Calculated properties

According to PET-OMat-S+D3(BJ) (machine-learned potential), InScB2S6 (R-3) (remark: without LO-TO splitting) has a highest phonon wavenumber at q = 0 (without LO–TO splitting) of 836 cm^-1.
According to DFT (LDA), RbO3Cl (R3m) has a Hill shear modulus of 15.97 GPa, a VRH-averaged elastic modulus E of 40.21 GPa, an elastic constant C11 of 57.20 GPa, an elastic constant C12 of 17.95 GPa and an elastic constant C13 of 19.20 GPa.